Calculated properties

Q: What does Hartree-Fock give for a substitutional Zr impurity at the Al site (ZrAl) in monoclinic AlNbO4 (sublattice concentration 1/6)?
A: The net magnetic moment of the simulation cell (spin only) is 1 μB and the maximum local spin moment is 0.506 μB.

Task: estimate the HSE06 result for a (001) slab of tetragonal ErVO4 (I41/a) (8.3 Å thick).
Answer: EA 4.13 eV

Q: What does TASK give for a (100) slab of monoclinic Si (P21/m) (14.2-Å-thick slab passivated with hydrogen)?
A: The EA is 3.76 eV.

Task: estimate the HSE06 result for a neutral missing Mg atom (VMg) in orthorhombic MgP2 (Pna21) (magnesium-rich, 48 atoms/cell) (remark: doubtful: it includes the strain energy of another functional's geometry).
Answer: defect formation enthalpy ΔHf 4.32 eV

Task: estimate the MS1 result for a (010) slab of monoclinic Ni3Si4 (C2/m) (7.2 Å thick).
Answer: theoretical band gap Eg 0.00 eV

Task: estimate the HISS+SOC result for a (101) slab of tetragonal Ba3Lu2O6 (I4/mmm) (8.4 Å thick).
Answer: theoretical band gap Eg 4.40 eV

Q: What does SOGGA give for a substitutional Li impurity at the Cu site (LiCu) (next to 10 Cu and 2 Ni) in tetragonal NiCu8 (I4/mmm) (sublattice concentration 1/24)?
A: The D(E) averaged from about 0.4 eV below to about 0.4 eV above EF is 0.373 states/eV per atom.

Task: estimate the r2SCAN result for a (110) slab of tetragonal NiAl4 (I4/mmm) (7.8 Å thick) (remark: doubtful).
Answer: D(E) averaged from about 0.2 eV below to about 0.2 eV above EF 0.524 states/eV per atom

Q: What does PBEsol give for a neutral missing B atom (VB) in tetragonal Ti2FeRh5B2 (P4/mbm) (supercell of 40 atoms) (remark: doubtful)?
A: The spin polarization near EF is -23.43 % and the net magnetic moment of the simulation cell (spin only) is 15.95 μB.

Q: What does r2SCAN give for As substituting for Sb in Hf4Bi2SbP (P-3m1) (1 in 4)?
A: The length of lattice vector a is 3.948 Å, the unit cell dimension c is 13.47 Å, the doped-site bond distance d_avg, averaged over the 6 nearest neighbours is 2.626 Å and the change in cell volume per atom is -1.340 %.

Task: estimate the SevenNet-0 (machine-learned potential) result for orthorhombic ZrNbTiGe2 (Cmmm).
Answer: K0 144 GPa

Q: What does HSE06 give for the (11-20) surface of NaCrSe2 (R3m) (7.4 Å film)?
A: The valence band maximum below the vacuum level is 5.09 eV.

Q: What does PBEsol give for Pb substituting for K in KNbO3 (P4mm) (1 in 8)?
A: The theoretical widest DOS gap near the Fermi level EF is 1.697 eV and the theoretical gap between the highest occupied and lowest unoccupied levels is 0.000 eV.

Task: estimate the HSE06 result for AlB2-type YB2.
Answer: D(E) averaged from about 0.4 eV below to about 0.4 eV above EF 0.245 states/eV per atom

Q: What does PBEsol give for a (0001) slab of hexagonal VRu3 (P63/mmc) (6.3 Å thick)?
A: The γ_surf is 2.71 J/m^2.

Q: What does PET-OMat-S (machine-learned potential) give for a neutral missing Ni atom (VNi) (next to 3 Ir and 9 Ni) in hexagonal IrNi5 (P-62m) (iridium-rich, 36 atoms/cell)?
A: The defect formation enthalpy ΔHf is 1.59 eV.